| Formula | Case | Functional | Remark | Result |
|---|---|---|---|---|
| diamond (carbon) | substitutional Li, q = +1, S = 1, approx. C3v | hybrid DFT (HSE06) | may be spin-contaminated | net spin on all the C atoms 1.78 electrons; net spin on all the Li atoms 0.22 electrons |
| 4H-silicon carbide | pair made of a vanadium substitutional on Si and a Cl substitutional on C, 4H polytype, q = 0, S = 1, C(k)–Si(k) pair, ≈Cs point group | PBEsol on HSE06 geometries | - | net spin on all the C atoms 0.15 electrons; net spin on all the Cl atoms 0.05 electrons; net spin on all the Si atoms 0.19 electrons; net spin on all the V atoms 1.60 electrons |
| beta-gallium oxide | Ca-C pair ($\mathrm{Ca_{Ga}}$–$\mathrm{C_{O}}$), defect charge 0, electron spin 1/2, O site with 3 O–Ga bonds averaging 1.91 Å and Ga site with 6 Ga–O bonds averaging 2.00 Å, symmetry approx. C1 | hybrid DFT (HSE06) | - | net spin on all the C atoms 0.71 electrons; net spin on all the Ca atoms 0.04 electrons; net spin on all the Ga atoms 0.03 electrons; net spin on all the O atoms 0.21 electrons |
| baddeleyite (zirconia) | Sr-C pair ($\mathrm{Sr_{Zr}}$–$\mathrm{C_{O}}$), +1 charge state, spin-1/2, at the O site with 3 Zr neighbors at an average distance of 2.09 Å, near-C1 symmetry | r2SCAN on HSE06 geometries | this charge is never the stable one | net spin on all the C atoms 0.56 electrons; net spin on all the O atoms 0.29 electrons; net spin on all the Sr atoms 0.01 electrons; net spin on all the Zr atoms 0.14 electrons |